Calculated properties

* As-for-Si substitution at an undercoordinated Si site (three Si–N back bonds, one dangling bond) near the interface in SiO2-capped Si3N4, z = 2.0 Å into amorphous Si3N4, with z = 0 at interface 1: r2SCAN (remark: one site in one model; a metastable level in HSE06; the defect moves or rebonds away from this site; the same calculation in HSE06 missed its lab check) (-1/-2) charge transition level above the a-Si3N4 VBM 2.45 eV